First-principles data

Pb3Mg2S3Se2 (R-3m), (11-20) surface plane, 6.0-Å-thick slab | EV93 | EA: 3.59 eV